Computed values

Compound	System	Theory	Remark	Result
reduced-density amorphous InGaZnO₄ (ρ = 5.53 g cm⁻³)	Ga atom (with a share of the trapped electrons; neighbours O at 1.89, 1.91 and 1.94 Å; nearest metal Zn at 2.55 Å; 1.39 Å from the defect) at an O vacancy (charge 0; the missing O was bonded to 2 In, 1 Ga and 1 Zn; nearest metals Ga at 1.4 Å, Zn at 1.6 Å, In at 2.5 Å, In at 2.9 Å and Ga at 3.1 Å)	LAK on r2SCAN geometries	such values missed their lab check; a learned potential made the glass; the sign means little, as η is near 1	C_Q(⁷¹Ga) 16.5 MHz; ηQ 0.92
amorphous multicomponent oxide with In, Ga and Zn cations in a mole ratio of 1:2:1	Ga atom (bonded to 4 O; 3.28 Å from the defect) at an O vacancy holding two H (charge +2; as one H on metal and a hydroxyl; the missing O was bonded to 1 In, 2 Ga and 1 Zn; nearest metals Zn at 1.8 Å, In at 2.0 Å, Ga at 2.4 Å, Ga at 2.8 Å and Ga at 3.2 Å)	HSE06 on r2SCAN geometries	such values missed their lab check; a learned potential made the glass; includes a lasting rearrangement of the glass	C_Q(⁷¹Ga) 39.8 MHz
amorphous indium-gallium oxide (3:1 In:Ga)	Ga atom (bonded to 5 O at 1.86 to 1.99 Å), defect-free, quenched sample 4	r2SCAN with semicore states	such values missed their lab check; a learned potential made the glass	C_Q(⁷¹Ga) 17.7 MHz
amorphous Ga₂O₃ (a-Ga₂O₃)	Ga atom (bonded to 5 O at 1.83 to 2.28 Å), defect-free, quenched sample 2	r²SCAN	such values missed their lab check; a learned potential made the glass	C_Q(⁷¹Ga) -15.1 MHz; ηQ 0.80
amorphous multicomponent oxide with In, Ga and Zn cations in a mole ratio of 1:3:6	Ga atom (bonded to 4 O at 1.84 to 1.90 Å), defect-free, quenched sample 3	r2SCAN with semicore states	such values missed their lab check; a learned potential made the glass	C_Q(⁷¹Ga) 8.1 MHz
amorphous In-Ga-Zn oxide (In:Ga:Zn = 1:4:1)	Ga atom (bonded to 5 O at 1.86 to 2.28 Å), defect-free, quenched sample 1	LAK on r2SCAN geometries	such values missed their lab check; a learned potential made the glass	C_Q(⁷¹Ga) -9.8 MHz
amorphous indium-gallium oxide (1:1 In:Ga)	Ga atom (bonded to 4 O; 3.70 Å from the defect) at interstitial H (charge -1; as H on metal; nearest metals Ga at 1.7 Å, In at 2.0 Å, Ga at 2.7 Å, In at 3.3 Å and In at 3.3 Å)	r²SCAN	such values missed their lab check; a learned potential made the glass; usually not the lowest form at this charge; the sign means little, as η is near 1	C_Q(⁷¹Ga) 12.5 MHz; ηQ 0.90
amorphous multicomponent oxide with In, Ga and Zn cations in a mole ratio of 1:1:2	Ga atom (bonded to 4 O at 1.83 to 1.85 Å), defect-free, quenched sample 1	LAK on r2SCAN geometries	such values missed their lab check; a learned potential made the glass; the sign means little, as η is near 1	C_Q(⁷¹Ga) 4.8 MHz
amorphous multicomponent oxide with In, Ga and Zn cations in a mole ratio of 2:1:1	Ga atom (bonded to 4 O; 2.66 Å from the defect) at interstitial H (charge -1; as a hydroxyl; nearest metals Ga at 2.4 Å, Ga at 2.7 Å, In at 2.7 Å, Ga at 2.8 Å and Ga at 3.1 Å)	LAK on r2SCAN geometries	such values missed their lab check; a learned potential made the glass; the structure isn't a minimum in HSE06; it may ionize in a larger cell; metals trap two of the electrons, and in HSE06 such forms are almost never as stable as charge +1	C_Q(⁷¹Ga) 8.3 MHz
amorphous gallium-zinc oxide (5:1 Ga:Zn)	Ga atom (bonded to 4 O; 2.27 Å from the defect) at an O vacancy (charge +2; the missing O was bonded to 3 Ga; nearest metals Ga at 2.3 Å, Ga at 2.3 Å, Ga at 2.6 Å, Ga at 2.8 Å and Ga at 3.5 Å)	r²SCAN	such values missed their lab check; a learned potential made the glass	C_Q(⁷¹Ga) 40.0 MHz; ηQ 0.20
amorphous Ga-Zn oxide (Ga:Zn = 1:2)	Ga atom (bonded to 4 O at 1.80 to 1.87 Å) (the 2nd highest in coupling of 3 such), defect-free, quenched sample 2	r2SCAN with semicore states	such values missed their lab check; a learned potential made the glass	C_Q(⁷¹Ga) -10.1 MHz
amorphous gallium-zinc oxide (1:1 Ga:Zn)	Ga atom (bonded to 4 O; 3.74 Å from the defect) at an O vacancy (charge 0; the missing O was bonded to 2 Ga and 1 Zn; nearest metals Zn at 1.6 Å, Ga at 1.6 Å, Ga at 2.7 Å, Zn at 3.7 Å and Ga at 3.7 Å)	r²SCAN	such values missed their lab check; a learned potential made the glass	C_Q(⁷¹Ga) -15.7 MHz; ηQ 0.36